When NaSr4B3N6 in Im-3m (face: (1 0 0)) is calculated with r2SCAN+rVV10, the (100) surface energy (lowest-energy termination) is 1.22 J m-2 and the Φ_(100) (most stable termination) is 2.97 eV. When GeO2 in I4/m (face: (1 0 0)) is calculated with DFT (r2SCAN), the (100) surface energy (lowest-energy termination) is 0.80 J m-2.